Computed values

| Formula | System | Method | Remark | Energy of the segregated solute minus that of the solute on a substitutional site in bulk RuAl [eV] |
|---|---|---|---|---|
| Mg substituting for Ru at the Σ5 (310)[001] symmetric tilt grain boundary in CsCl-type RuAl | substituting on the most open Ru site, one solute atom per 0.84 nm² | DFT-r2SCAN | not checked against measurements | -1.07 |